Crystal & Symmetry & Case & lab value & Theory & Remark & Result \\
\hline
SrPtO$_3$ & Imma & - & - & DFT-PBEsol & - & min. optical phonon freq. at Γ (imag. as negative) 57.03 cm^-1 \\
Fr$_2$MnI$_2$Cl$_4$ & I4/mmm & (001)-plane biaxial strain: +0.5% & - & DFT-PBEsol & - & min. optical phonon freq. at Γ (imag. as negative) 31.82 cm^-1 \\
YScInGa & F-43m & - & - & MACE-MPA-0 (machine-learned potential) & - & min. optical phonon freq. at Γ (imag. as negative) 116.6 cm^-1 \\
Sc$_2$S$_3$ & Immm & - & - & DFT (LDA) & - & min. optical phonon freq. at Γ (imag. as negative) 118.3 cm^-1 \\
ZnO & F-43m & -1.2% uniaxial strain along [001] & - & DFT-HSE06 & - & min. optical phonon freq. at Γ (imag. as negative) 383.4 cm^-1 \\
Pb2LaTaO6 & R-3 & - & - & SevenNet-0 (machine-learned potential) & - & min. optical phonon freq. at Γ (imag. as negative) 25.63 cm^-1 \\
Be$_5$Se$_2$Te$_3$ & I-4m2 & - & - & DFT-PBEsol & - & min. optical phonon freq. at Γ (imag. as negative) 68.56 cm^-1; ⟨ε$_∞$⟩ 7.056; orientationally averaged refractive index in the long-wavelength limit 2.656; birefringence n$_∥$ − n$_⊥$ relative to the optic axis -0.004 \\
hR24-WB$_3$ & R-3m & - & - & PET-OMat-S (machine-learned potential) & - & min. optical phonon freq. at Γ (imag. as negative) 171.5 cm^-1 \\
Sr$_2$SnO$_3$Se & Ama2 & - & - & DFT-r2SCAN & - & min. optical phonon freq. at Γ (imag. as negative) -56.68 cm^-1 \\
HfSnS$_4$ & P3m1 & uniaxial strain ε = +4.5% along [1-100] & - & HSE06+D3 & - & min. optical phonon freq. at Γ (imag. as negative) 17.18 cm^-1 \\
SrZrSO$_6$ & P312 & - & - & DFT-PBEsol & - & min. optical phonon freq. at Γ (imag. as negative) 43.05 cm^-1; ⟨ε$_∞$⟩ 3.764; orientationally averaged refractive index in the long-wavelength limit 1.940; birefringence n$_∥$ − n$_⊥$ relative to the optic axis -0.265 \\
L12 Ni$_3$Fe & Pm-3m & uniaxial strain ε = -3% along [110] & - & EAM (force field) & - & min. optical phonon freq. at Γ (imag. as negative) 200.2 cm^-1 \\
AuS$_2$Cl & C222$_1$ & in the AuS$_2$Br lattice & - & PET-OMat-S+D3(BJ) (machine-learned potential) & - & min. optical phonon freq. at Γ (imag. as negative) 47.74 cm^-1 \\
Ga$_3$Al$_2$N$_5$ & I-4m2 & - & Al0.4Ga0.6N (alloy, P63mc): thermal conductivity = 25 W/(m K) (300 K, 0.7 um thick HVPE film on sapphire, 3-omega) & DFT-PBEsol & - & min. optical phonon freq. at Γ (imag. as negative) 139.3 cm^-1; direction-averaged lattice contribution to the thermal conductivity at 300 K 96.91 W m⁻¹ K⁻¹; lattice contribution to the thermal conductivity normal to the c axis at 300 K 116.2 W m⁻¹ K⁻¹; average lattice thermal conductivity of the isotopically pure crystal at 300 K 105.8 W m⁻¹ K⁻¹ \\
Ba$_2$SbBr & P4/mmm & - & - & SOGGA & - & min. optical phonon freq. at Γ (imag. as negative) 33.57 cm^-1 \\
t-HfO$_2$ & - & - & - & DFT-PBEsol & - & min. optical phonon freq. at Γ (imag. as negative) 101.4 cm^-1 \\
Hf$_2$Si & I4/mcm & (001)-plane biaxial strain: +1.2% & - & HSEsol & - & min. optical phonon freq. at Γ (imag. as negative) 106.4 cm^-1 \\
AgIn$_2$ & Fm-3m & in the CuIn$_2$ lattice & - & DFT-PBEsol & - & min. optical phonon freq. at Γ (imag. as negative) 142.9 cm^-1 \\
HfZrGe$_2$O$_8$ & I-4m2 & - & - & DFT-PBEsol & - & min. optical phonon freq. at Γ (imag. as negative) 102.0 cm^-1; ⟨ε$_∞$⟩ 4.446; orientationally averaged refractive index in the long-wavelength limit 2.108; birefringence n$_∥$ − n$_⊥$ relative to the optic axis 0.118 \\
Ge$_9$C & R3m & uniaxial strain ε = +1.6% along [0001] & - & PET-OMAD-S (machine-learned potential) & - & min. optical phonon freq. at Γ (imag. as negative) 43.31 cm^-1 \\
CsK$_2$RbAu$_2$P$_2$ & Pm & (001)-plane biaxial strain: +1% & - & PET-MAD-S 1.6 (machine-learned potential) & - & min. optical phonon freq. at Γ (imag. as negative) 39.62 cm^-1 \\
AlAsO$_4$ & P2/c & - & AlAsO4 (trigonal, P3121): refractive index = 1.596 (at 589.6 nm) & DFT-PBEsol & - & min. optical phonon freq. at Γ (imag. as negative) 224.0 cm^-1; ⟨ε$_∞$⟩ 4.081; orientationally averaged refractive index in the long-wavelength limit 2.020 \\
SnSe$_2$ & I-42d & uniaxial strain ε = -3% along [110] & - & DFT-PBEsol & doubtful: it relaxed to a cell whose proportions differ from the given one's by over 8% & min. optical phonon freq. at Γ (imag. as negative) 24.64 cm^-1 \\
MoCuNi$_2$ & I-4m2 & - & - & MACE-MPA-0 (machine-learned potential) & - & min. optical phonon freq. at Γ (imag. as negative) 147.8 cm^-1 \\
LaHTeSe & Pm & - & - & r²SCAN+D3(BJ) & - & min. optical phonon freq. at Γ (imag. as negative) 49.21 cm^-1 \\
CaSnO3 & Cmcm & +1% uniaxial strain along [100] & - & DFT-r2SCAN & - & min. optical phonon freq. at Γ (imag. as negative) 89.17 cm^-1; ⟨ε$_∞$⟩ 3.938; orientationally averaged refractive index in the long-wavelength limit 1.984 \\
Ca2OTe & I-42d & - & - & DFT-PBEsol & - & min. optical phonon freq. at Γ (imag. as negative) 71.84 cm^-1 \\
RbTlO$_2$ & R3m & - & - & DFT-PBEsol & - & min. optical phonon freq. at Γ (imag. as negative) 65.64 cm^-1 \\
BeCdHgSe$_3$ & Cm & - & - & DFT-r2SCAN & - & min. optical phonon freq. at Γ (imag. as negative) 29.54 cm^-1; direction-averaged lattice contribution to the thermal conductivity at 300 K 1.758 W m⁻¹ K⁻¹; average lattice thermal conductivity of the isotopically pure crystal at 300 K 1.772 W m⁻¹ K⁻¹ \\
Be$_2$Mg$_2$Se$_3$Te & R3m & - & - & PBEsol+D3(BJ)+U & - & min. optical phonon freq. at Γ (imag. as negative) 13.02 cm^-1 \\
Mg$_4$SeTe$_3$ & I-42m & (001)-plane biaxial strain: +1.6% & - & DFT-r2SCAN & - & min. optical phonon freq. at Γ (imag. as negative) 65.77 cm^-1; ⟨ε$_∞$⟩ 4.831; orientationally averaged refractive index in the long-wavelength limit 2.198; birefringence n$_∥$ − n$_⊥$ relative to the optic axis -0.009 \\
SrLaNi2Sb2 & P-3m1 & - & - & SevenNet-l3i5 (machine-learned potential) & - & min. optical phonon freq. at Γ (imag. as negative) 70.54 cm^-1 \\